Computed values

In experiments on La2SiO5 (P21/c), the optical gap is 4.94 eV (undoped, indirect Tauc plot, diffuse reflectance). With r2SCAN0, we obtain for X1-La₂SiO₅ a calculated max. energy gap near EF of 7.196 eV and a calculated occupied-unoccupied gap of 7.196 eV.

With TASK, we obtain for a (112̄0)-oriented SrGaSiH surface (P3m1) (thickness t = 6.2 Å) (remark: doubtful) a work function of 3.67 eV.

Calculations on Hf5Zr3N4 (Cm) with PET-OMAD-S (machine-learned potential) yield a volume of 15.4 Å3/atom.

With HSE, we obtain for Nb_Zr (site 1 of 2) in HfZrMoN₃ (P6̄m2) (1/8 substitution) (remark: doubtful: it includes the strain energy of another functional's geometry) an energy of substitution of 0.81 eV.

With r2SCAN+D3(BJ)-ATM, we obtain for V_Sr× (6-fold site) in Sr₂Zn₂Sb₂O (P6₃/mmc) (42-atom host supercell) a calculated occupied-unoccupied gap of 0.000 eV.

Calculations on La_Sr (site 2 of 2) in Sr₃ScFe₂O₉ (P3̄m1) (1/9 substitution) with GAM yield an electronic density of states near the Fermi level (within about 0.4 eV) of 0.211 states/eV per atom, a spin polarization near the Fermi level of 29.43 %, a total magnetization of the cell of 22 μ_B and a maximum site-projected spin moment of 3.183 μ_B.

With DFT-LDA, we obtain for CoRhPtAl₄ (C2/m) (remark: doubtful: it includes the strain energy of another functional's geometry) an excess enthalpy over a mechanical mixture of R3̄m Co₂PtAl₄ and R3̄m Rh₂PtAl₄ of 7.180 meV atom⁻¹.

With HLE17, we obtain for Cr_Ti in ramsdellite TiO₂ (1/8 substitution) a total magnetization of the cell of 2 μ_B and a maximum site-projected spin moment of 2.305 μ_B.

Calculations on a thin (100)-oriented layer of ZrCoPt₂ (approximately 8 Å in thickness, {110}-oriented with respect to the parent tetragonal axes) with BEEF-vdW yield a net magnetization of 0.29 Bohr magnetons per atom.

Calculations on Pb_Ga (site 1 of 3) in In₃Ga₃Al₂Sb₈ (Cm) (1/9 substitution) with SCAN+rVV10 (remark: doubtful: it includes the strain energy of another functional's geometry) yield an energy of substitution of 0.67 eV.

Calculations on V_Cl× in RbScF₂Cl₂ (P4/mmm) (24-atom host supercell) with DFT-LDA yield a total magnetization of the cell of 1.001 μ_B and a maximum site-projected spin moment of 0.308 μ_B.

With r²SCAN, we obtain for Hf₃ZrPd₂ (P4mm) a lattice parameter along the a axis of 3.275 Å, a lattice parameter c of 10.84 Å, a density ρ of 11.98 g/cm³, a mean NN distance of 2.871 Å and a separation of the closest pair of atoms of 2.848 Å.

With DD-RSH-CAM, we obtain for B-site Zn in Li3ScB2O6 (#14) (site fraction 1/8) a calculated occupied-unoccupied gap of 4.532 eV, a total magnetization of the cell of 1 μ_B and a maximum site-projected spin moment of 0.698 μ_B.

With SOGGA, we obtain for a freestanding sheet of W₃MoS₄Te₄ (Cm) (1-layer) (remark: doubtful: it includes the strain energy of another functional's geometry) a formation energy per atom of -0.51 eV per atom.

Calculations on a (100)-oriented Zr₄CoPt surface (I422) (thickness t = 6.5 Å) with SOGGA yield a work function of 3.02 eV.

Calculations on a thin (001)-oriented layer of BaY₃Ru (about 13 Å thick, orientation given in the ordered crystal's axes, with lanthanum in place of the outermost barium) with r²SCAN yield a net magnetization of 0.22 Bohr magnetons per atom.